Calculated properties

Crystal, Symmetry, System, Theory, Remark, Result
Rh₄NiZnIn₂, #123, "neutral In-on-Zn antisite, 32-atom supercell, referenced to the pure elements", r²SCAN, -, formation energy 0.0 eV
Ba2Sb2As3P, P1, -, HSE, doubtful: it includes the strain energy of another functional's geometry, ΔH_f -0.7 eV atom⁻¹
Sc2ZrS3, P63/mmc, -, r²SCAN, -, a 3.601 Å; c-axis length 18.96 Å
dimagnesium germanide, #189, "(10-10) surface plane, slab thickness = 18.5 Å", MS-B86bl, -, work function 3.5 eV
HfTaS₂Se₂, #8, "substitutional Bi on the Se site (next to 3 Ta), substitution level 1/12", r2SCAN+D3(BJ), -, a 13.77 Å; b lattice parameter 3.553 Å; c-axis length 12.32 Å; mean dopant-site bond length (CN = 3) 2.876 Å; per-atom volume change ΔV/V_0 1.252 %
SrCu₃O₄, #123, "neutral interstitial Sr, 32-atom supercell, referenced to the pure elements", MACE-MPA-0 (machine-learned potential), -, formation energy -3.2 eV
La2Ni3AgSi4, P-4m2, "neutral Ni vacancy (4-fold site), 30-atom cell, from the pure elements", GGA-PBEsol, -, formation energy 1.4 eV
Ca2ScSbO6, Fm-3m, -, r2SCAN-L, -, volume per atom 13 Å³/atom
BaCrO4, Cmcm, "(100) surface, 7.7 Å film", v2-sregTM, -, ionization energy 7.2 eV
Sc4AuSeS2, P2/m, -, LDA, -, electronic density of states near the Fermi level (within about 0.4 eV) 0.599 states/eV per atom
ordered Ge₀.₅Si₀.₅O₂, #65, "(0 1 0) surface plane, slab thickness = 15.3 Å", r²SCAN, -, E_vac − E_CBM 4.9 eV
ordered Hf₀.₅Ti₀.₅NiSi₀.₇₅Ge₀.₂₅, #8, -, LDA, doubtful: it includes the strain energy of another functional's geometry, ΔH_f -0.8 eV atom⁻¹
Ca6AuZn5, Cmmm, -, GGA-PBEsol, -, θ_D from elastic constants 262.1 K
GaAl5N4P2, P3m1, "neutral P-on-N antisite (site 2 of 4), 36-atom cell, from the pure elements", r2SCAN+D3(BJ)-ATM, doubtful: it includes the strain energy of another functional's geometry, formation energy 1.9 eV
NbFeGe, #62, "(0 1 0) surface plane, slab thickness = 7.6 Å", r2SCAN+rVV10, -, work function 4.5 eV
NiAgIn₂, #44, "(1 0 0) surface plane, slab thickness = 8.8 Å", LDA, doubtful: it includes the strain energy of another functional's geometry, γ_surf 1.0 J/m2